Simulation summary

compound  system  method  remark  result
Si2H6/α-cristobalite SiO2(101) with 4.9 Si–CH3 nm⁻²  molecular adsorption, coverage 0.61 nm⁻²  RPBE-D3//r2SCAN+rVV10  not checked against measurements  ΔE_ads (negative means binding) -0.30 eV
CO on Rh(211)  -  RPBE//rev-vdW-DF2  the same calculation in rev-vdW-DF2 missed its lab check  binding energy to the surface (negative if bound) -1.76 eV; energy of formation from CH4(g), H2O(g) and H2(g) 0.96 eV
HNEtMe adsorbed on bare monoclinic ZrO2(-111)  molecular adsorption, coverage 0.75 nm⁻²  HSE06-D3//r2SCAN+rVV10  -  ΔE_ads (negative means binding) -1.62 eV
acetylacetone (enol) adsorbed on β-Si3N4(0001) with 6.0 OH and 6.0 NH per nm²  molecular adsorption, coverage 0.67 nm⁻²  RPA@PBEsol//r2SCAN+rVV10  not checked against measurements; the surface is metastable, as it has a lower form  ΔE_ads (negative means binding) -0.62 eV